{"compound": "VNb4S4", "space_group": "C2/m, no. 12", "method": "r²SCAN", "total magnetic moment per atom [μ_B/atom]": 0.00}
{"compound": "Nb9Rb4O16", "space_group": "Fmm2, no. 42", "method": "r²SCAN", "ρ [g/cm3]": 5.77, "cohesive energy [eV atom⁻¹]": 6.13, "density of states at the Fermi level [per eV per atom]": 0.141}
{"compound": "IrBa3O6", "space_group": "R-3c, no. 167", "method": "r²SCAN", "area-averaged γ of the equilibrium crystal shape (ECS) [J/m^2]": 0.71, "dominant facet family's share of the equilibrium crystal shape (ECS) area [%]": 52, "ECS flatness": 1.18, "elongation of the crystal's equilibrium form": 1, "Wulff crystal sphericity": 0.92, "E_f of a 5 nm nanoparticle [eV atom⁻¹]": -2.125}
{"compound": "CaGe2O5", "space_group": "C2/c, no. 15", "method": "r²SCAN", "K0 [GPa]": 115}
{"compound": "cubic Laves phase Al2La", "space_group": "Fd-3m, no. 227", "method": "r²SCAN, from the Fermi surface", "average plasma frequency ωp [eV]": 3.83}
{"compound": "RhGa3O6", "space_group": "R-3, no. 148", "method": "r²SCAN", "G-modulus [GPa]": 98, "modulus of elasticity in tension [GPa]": 257}
{"compound": "Mo2BeN4", "space_group": "P6_3/mmc, no. 194", "method": "r²SCAN", "remark": "the magnetic order is undecided", "total magnetic moment per atom [μ_B/atom]": 0.07}
{"compound": "Mg6TiO8", "space_group": "Fm-3m", "method": "r²SCAN", "K0 [GPa]": 148}
{"compound": "Ti15S28", "space_group": "P312", "method": "r²SCAN+D4", "ρ [g/cm3]": 3.17, "energy relative to competing phases [meV/atom]": 15, "density of states at the Fermi level [per eV per atom]": 0.40}
{"compound": "Ni3RhPt2", "space_group": "P2/m", "system": "(001) surface", "method": "r²SCAN", "adsorption energy E_ads of O at the r2SCAN level [eV]": 0.86}
{"compound": "LaCoAl", "space_group": "P4/nmm", "method": "r²SCAN", "K0 [GPa]": 45}
{"compound": "FeB-type ThSi", "method": "r²SCAN", "ΔEf [eV atom⁻¹]": -0.72, "experiment": "formation enthalpy -30.6 kcal/mol, or -0.663 eV/atom (298 K)"}